Q: What does hybrid DFT (HSE06) give for Au on Zn's site in wurtzite ZnO (space group P63mc) (in its lowest form at each charge) (remark: not checked against measurements)?
A: The lowest principal value of the elastic dipole (positive if it expands the crystal) (charge +1, Fermi level at the valence band top) is 5.2 eV, the middle principal value of the elastic dipole (positive if it expands the crystal) (charge +1, Fermi level at the valence band top) is 10.9 eV and the highest principal value of the elastic dipole (positive if it expands the crystal) (charge +1, Fermi level at the valence band top) is 17.7 eV.

Q: What does DFT (r2SCAN) give for the (In_Si + Zn_Si) complex in Si (most favourable atomic arrangement for each defect charge)?
A: The lowest principal value of the elastic dipole (positive if it expands the crystal) (charge -1, Fermi level at the valence band top) is -2.5 eV, the middle principal value of the elastic dipole (positive if it expands the crystal) (charge -1, Fermi level at the valence band top) is 12.8 eV and the highest principal value of the elastic dipole (positive if it expands the crystal) (charge -1, Fermi level at the valence band top) is 12.8 eV.

Q: What does DFT (r2SCAN) give for the (As_Ga + Be_Ga) complex in GaAs (most favourable atomic arrangement for each defect charge)?
A: The lowest principal value of the elastic dipole (positive if it expands the crystal) (charge 0) is -2.9 eV, the middle principal value of the elastic dipole (positive if it expands the crystal) (charge 0) is -2.7 eV and the highest principal value of the elastic dipole (positive if it expands the crystal) (charge 0) is -1.5 eV.

Q: What does DFT (r2SCAN) give for the (Ba_Hf + H_i) complex in m-HfO2 (most favourable atomic arrangement for each defect charge) (remark: not checked against measurements)?
A: The lowest principal value of the elastic dipole (positive if it expands the crystal) (charge -1, Fermi level at the valence band top) is 16.8 eV, the middle principal value of the elastic dipole (positive if it expands the crystal) (charge -1, Fermi level at the valence band top) is 30.5 eV and the highest principal value of the elastic dipole (positive if it expands the crystal) (charge -1, Fermi level at the valence band top) is 35.0 eV.

Q: What does DFT (r2SCAN) give for the (Mg_Hf + Sr_Hf) complex in ordered Hf0.5Zr0.5O2 (space group Pc, #7) (ordered alloy, ground-state structure in each charge state) (remark: not checked against measurements)?
A: The lowest principal value of the elastic dipole (positive if it expands the crystal) (charge 0) is 6.2 eV, the middle principal value of the elastic dipole (positive if it expands the crystal) (charge 0) is 16.1 eV and the highest principal value of the elastic dipole (positive if it expands the crystal) (charge 0) is 26.2 eV.

Q: What does DD-r²SCAN give for N on O's site next to Y on Al's site in α-Al2O3 (space group R-3c) (in its lowest form at each charge) (remark: the supercell may bias an open shell's anisotropy; not checked against measurements)?
A: The lowest principal value of the elastic dipole (positive if it expands the crystal) (charge 0) is 18.6 eV, the middle principal value of the elastic dipole (positive if it expands the crystal) (charge 0) is 30.6 eV and the highest principal value of the elastic dipole (positive if it expands the crystal) (charge 0) is 31.2 eV.

Task: estimate the DD-r²SCAN result for the (Be_Si + Ga_Si) complex in 4H-SiC (most favourable atomic arrangement for each defect charge) (remark: the pair may not be bound; not checked against measurements).
Answer: lowest principal value of the elastic dipole (positive if it expands the crystal) (charge -2, Fermi level at the valence band top) -0.8 eV, middle principal value of the elastic dipole (positive if it expands the crystal) (charge -2, Fermi level at the valence band top) 5.9 eV and highest principal value of the elastic dipole (positive if it expands the crystal) (charge -2, Fermi level at the valence band top) 14.0 eV

Task: estimate the DFT (r2SCAN) result for Pd_i in cubic Y2O3 (space group Ia-3, #206) (at the lowest point of the migration energy curve) (remark: a rival form or path lies close; not checked against measurements).
Answer: lowest principal value of the elastic dipole (positive if it expands the crystal) (charge 0) 11.1 eV, middle principal value of the elastic dipole (positive if it expands the crystal) (charge 0) 14.5 eV and highest principal value of the elastic dipole (positive if it expands the crystal) (charge 0) 21.2 eV